First-principles data

BaS (space group P63/mmc) by HSE → a 4.394 angstrom, lattice constant c 7.728 angstrom, calculated density 4.353 g/cc, mean nearest-neighbour distance 3.189 angstrom, shortest bond length from S to its first coordination sphere 3.189 angstrom, distance from S to its farthest first-shell neighbor 3.189 angstrom; vs experiment: BaS (cubic, Fm-3m): density 4.25 g/cm³ (298 K)